{"compound": "otherwise H-passivated Si(001)-(2×1) surface", "system": "band of the symmetric Ge-Si stretch of Si bonded to two Cl and two Ge (mixed with the symmetric Si-Cl stretch of Cl bonded to Si; one mode per cell) at the reacting site after the step SiCl2(g) → SiCl2* (at the two atoms of one dimer (bare Ge and bare Ge)), 2.4 nm² cell", "method": "rev-vdW-DF2", "remark": "the product may have lower forms; less sure, as it couples to atoms that were held", "ν̃_harm [1/cm]": 285}
{"compound": "C₆H₆/MoSi₂(110) (tetragonal phase, Mo/Si-terminated)", "method": "rev-vdW-DF2", "remark": "this method missed its lab check", "binding energy to the surface (negative if bound) [eV]": -0.77, "formation energy w.r.t. CH₄(g) + H₂(g) [eV]": 5.59}
{"compound": "e⁻ + AsH₂(bis(trimethylsilyl)amide) → AsH₂ + rearranged bis(trimethylsilyl)amide⁺ + 2 e⁻ in the gas phase", "system": "hmds: bis(trimethylsilyl)amido", "method": "r2SCAN-D4//ωB97X-D3(BJ)", "remark": "not checked against measurements", "reaction threshold energy from thermochemistry at 0 K [eV]": 8.41}
{"compound": "Bi3SbTe6", "space_group": "R-3m", "system": "interstitial Ru, an ordered alloy", "method": "G0W0 from r2SCAN + r2SCAN+rVV10 relaxation energies", "remark": "a lower state may be missing; spin-orbit coupling matters here, and is left out; less sure for a partly filled d or f shell; a charge may not be stable; not converged with the cell's size; not checked against measurements", "(+2/+1) CTL above the VBM [eV]": 0.42}
{"compound": "GaF₃(011̄2) with an extra GaF₃ formula unit", "system": "reaction Ga* + 3 F* + NH3(g) → GaF3(NH3)(g) at the added Ga atom (originally bonded to 6 F), 2.01 nm² cell", "method": "RPBE//r2SCAN+rVV10", "remark": "not checked against measurements", "energy change of the overall reaction per etched atom [eV]": -0.36}
{"compound": "amorphous Zr2Al2O7", "system": "one N2 molecule", "method": "r2SCAN+rVV10", "remark": "not checked against measurements; a learned potential made the glass; for the intact gas, which may also react with the glass", "ΔE_sol (free gas → lowest-energy site, negative if exothermic, median over 5 cells) [eV]": 1.08, "median solution energy over 5 cells with zero-point correction (most favourable site in each, relative to the free gas, negative if bound) [eV]": 1.16}
{"compound": "amorphous SiO₂ slab with an areal density of 4.1 OH per nm²", "system": "etch step (*O)2Si(OH)2 + HF(g) + NH3(g) → (*O)SiF(OH)2 + *OH + NH3(g) (HF breaking the Si-O back bond, with NH3 as the proton's relay), at a site where one Si atom starts bonded to O at 1.60, O at 1.63, O at 1.64, O at 1.64 Å, 1.45 nm² cell", "method": "RPBE//r2SCAN+rVV10", "remark": "not checked against measurements; a better way to the gas may need less; one patch of a glass that a learned potential made; one site of one small amorphous model; the surface is metastable, as it has a lower form", "desorption energy of the volatile product [eV]": 0.32}
{"compound": "bixbyite diindium trioxide", "system": "N-for-O substitution complexed with a Ti-for-In substitution (N(O)–Ti(In)), charge +2, C1 symmetry", "method": "HSE06 at r2SCAN's lattice", "length of the defect's N-O bond [Å]": 1.476}
{"compound": "monoclinic ZrO2", "space_group": "P21/c", "system": "F on O's site next to F on O's site, charge +1, spin 1/2, on the O site with 3 Zr at a mean 2.09 Å and the O site with 3 Zr at a mean 2.09 Å, about C1 symmetry, nucleus: Zr with 7 O at 2.05 to 2.25 Å, 3.34 Å from the atom with the most spin", "method": "HSE06 hybrid DFT", "remark": "hardly checked against measurements for such a metal; the orbital term is left out, and may be large; the isotropic part lacks core polarization", "⁹¹Zr anisotropic hyperfine coupling constant b (A∥ = a + 2b) [MHz]": 0.90}
{"compound": "NH₂ adsorbed on the (211) face of rhodium with an existing adlayer of 1.7 EtCp/nm²", "system": "1.78 nm² cell", "method": "rev-vdW-DF2", "remark": "this method missed its lab check on clean surfaces", "formation energy w.r.t. NH₃(g) + H₂(g) [eV]": -0.90}
{"compound": "adsorbed SiH₃Cl on the mixed Ni/Si-terminated (111) surface of NiSi with an ethylcyclopentadienyl (EtCp) precoverage of 1.9 per nm²", "system": "1.54 nm² cell", "method": "rev-vdW-DF2", "remark": "this method missed its lab check on clean surfaces; an adsorbed state may be short-lived", "binding energy to the surface (negative if bound) [eV]": -0.57}
{"compound": "In-Ga-Zn oxide (amorphous, 1:4:1 metal atomic ratio)", "system": "12 Zn atoms, defect-free, quenched sample 4", "method": "HSE06 on r2SCAN geometries", "remark": "such values missed their lab check; a learned potential made the glass", "⁶⁷Zn C_Q magnitude averaged over all sites [MHz]": 26.8, "mean abs(C_Q) of ⁶⁷Zn (8 sites, Zn–O CN = 4) [MHz]": 26.1, "mean abs(C_Q) of ⁶⁷Zn (3 sites, Zn–O CN = 5) [MHz]": 21.3}
{"compound": "amorphous SiO2 with one OH group to six Si (modelled as Si36O75H6)", "system": "reaction Si-O + CH3OH → Si-OCH3 + H-O of one molecule with one Si-O bond, at one 1.61 Å bond picked for a low product, with the attacked Si bonded to 4 O, and the leaving O to 2 Si at an angle of 141° to the bond, at the transition state", "method": "r2SCAN+rVV10", "remark": "the glass is a bond-switching model", "Bader charge on the attacked Si atom [e]": 3.26, "Bader charge on the leaving O atom [e]": -1.52, "Bader charge of the oxygen from the molecule [e]": -1.34, "Bader charge on the transferred H atom [e]": 0.64}
{"compound": "Ti (titanium)", "space_group": "P6₃/mmc, No. 194", "system": "Hf substituting for Ti at the unstable stacking fault for 1/3[1̄21̄0] slip on (101̄0)", "method": "r2SCAN meta-GGA", "remark": "this method probably overstates the magnetism", "μ(Hf) at the nearest site to the fault plane [μB]": 0.01, "magnetic moment of the hafnium atom at a site remote from the fault plane [μB]": 0.00}
{"compound": "amorphous In-Ga oxide (In:Ga = 2:1)", "system": "O atom (bonded to 2 In and 1 Ga; 2.54 Å from the defect) at an O vacancy holding one H (charge +1; as H on metal; the missing O was bonded to 1 In and 2 Ga; nearest metals In at 1.6 Å, Ga at 1.9 Å, Ga at 3.2 Å, In at 3.2 Å and Ga at 3.3 Å)", "method": "r2SCAN meta-GGA", "remark": "not checked against measurements; a learned potential made the glass; includes a lasting rearrangement of the glass; without the cell's charged background, about 0.2 eV higher per unit of positive charge; with the core hole its sign may differ", "initial-state O 1s binding energy relative to the average for oxygen in the defect-free film [eV]": -0.34, "initial-state ΔBE(O 1s) vs. the same atom without the defect [eV]": -0.17}
{"compound": "GaN (gallium mononitride)", "system": "As-for-N substitution complexed with a Fe-for-Ga substitution (As(N)–Fe(Ga)), charge 0, spin 5/2, about C3v symmetry, nucleus: Ga with 3 N at 1.93 to 1.94 Å and 1 As at 2.27 Å, 3.8 Å from the atom with the most spin, mean of 3 alike", "method": "r2SCAN on HSE06 geometries", "⁶⁹Ga nuclear quadrupole coupling eQV_zz/h [MHz]": 4.98, "atomic spin population (Voronoi partitioning) [electrons]": 0.026}